DFT results

## [Mn(H2PO4)2(H2O)4] species in an aqueous medium, octahedral, sextet, ligand bound by 2 phosphoryl O, protonated at phosphoryl O ×4; ligand, in any protonation state: phosphate
ωB97M-V/SMD//B3LYP-D4 with no outer waters results
min. WBO(Mn–O_phosphoryl): 0.17
highest Mn–phosphoryl O Wiberg bond index to the ligand: 0.19
lowest Mn–OH2 Wiberg bond index: 0.14
maximum Mn–OH₂ Wiberg bond index: 0.15